Compound  Symmetry  Case  Method  Remark  Substitutional energy [eV]
triclinic Cs$_{2}$SiSe$_{4}$  P$\bar{1}$  Al at the Si position ($\mathrm{Al_{Si}}$), on 1 of 4 sublattice sites  PBEsol+D3(BJ)  doubtful: it includes the strain energy of another functional's geometry  0.28
trigonal Ca$_{3}$Hg$_{3}$As$_{2}$P  P3  Ge at the As position ($\mathrm{Ge_{As}}$) (next to 6 Ca and 3 Hg), on 1 of 6 sublattice sites  PBE  -  0.50
hexagonal Ta$_{6}$In$_{5}$  P6$_{3}$/mmc  Pb at the In position ($\mathrm{Pb_{In}}$) (next to 9 Ta), on 1 of 20 sublattice sites  r2SCAN+rVV10  doubtful: it includes the strain energy of another functional's geometry  0.64
hexagonal Ge$_{3}$Si  P6$_{3}$mc  P at the Si position ($\mathrm{P_{Si}}$), on 1 of 8 sublattice sites  PBEsol  -  0.34